{"formula": "rhombohedral Sr2In17", "sg": "R-3m", "xc": "r2SCAN", "absorptive part of the interband relative permittivity at 0.5 eV": 187, "absorptive part of the interband relative permittivity at 0.75 eV": 124, "absorptive part of the interband relative permittivity at 1 eV": 76, "absorptive part of the interband relative permittivity at 1.25 eV": 51, "absorptive part of the interband relative permittivity at 1.5 eV": 36, "absorptive part of the interband relative permittivity at 2 eV": 19}